Simulation summary

Calculations on a (010)-oriented ordered Ba0.5Ca0.5Ga2O4 surface (Imm2) (outermost layer Ga2O3, subsurface Ga2O3, from the bulk band edges) with HSE06 yield an electron affinity of 2.83 eV.
With r2SCAN, we obtain for a (101)-oriented Li2SrGeS4 surface (I-42m) (outermost layer half a layer of Sr, subsurface S, from the bulk band edges) an electron affinity of 2.20 eV.